Simulation summary

| compound | space group | theory | CIELAB lightness L* | color coordinate a* | CIELAB b* | C* |
|---|---|---|---|---|---|---|
| Mg14SnSb | P-6m2 | r2SCAN | 94 | -1 | 0.00 | 1 |